DFT results

| Crystal | Symmetry | Functional | Result |
|---|---|---|---|
| NbRu | No. 65 | DFT-PBEsol | E_f -0.1 eV atom⁻¹ |
| IrPtCo2Cu2 | P3m1 | DFT-PBEsol | D(E) averaged from about 0.4 eV below to about 0.4 eV above EF 1.016 states/eV per atom; degree of spin polarisation around EF -45.07 %; largest atomic spin magnetic moment 1.735 μ_B |